amorphous InGaZnO4, In atom (neighbours O at 2.12, 2.13, 2.15, 2.19, 2.29 and 2.37 Å; nearest metal Ga at 3.08 Å; 3.29 Å from the defect) at interstitial H (charge 0; as H on metal; nearest metals Zn at 1.7 Å, Zn at 2.0 Å, Ga at 2.7 Å, Zn at 2.9 Å and In at 3.2 Å)
functional: LAK on r2SCAN geometries
remark: a learned potential made the glass; this form is never the stable one in HSE06
net s spin on the atom (in its PAW sphere): -0.001 electrons
net p spin on the atom (in its PAW sphere): -0.001 electrons
net d spin on the atom (in its PAW sphere): 0.000 electrons